polar orthorhombic (Pca21) ZrO$_2$ with S on 1.56% of the anion sites, σ = 0, Zr$_{32}$O$_{63}$S simulation cell, monodomain, direction 1 = longest axis, direction 3 = +P defined from the fluorite structure | r²SCAN (remark: not checked against measurements) | piezoelectric coefficient e$_{33}$: -1.57 C/m² | piezoelectric coefficient e$_{31}$: -1.93 C/m² | piezoelectric coefficient e$_{32}$: -1.95 C/m² | piezoelectric coefficient e$_{15}$: -0.31 C/m² | piezoelectric coefficient e$_{24}$: 0.75 C/m²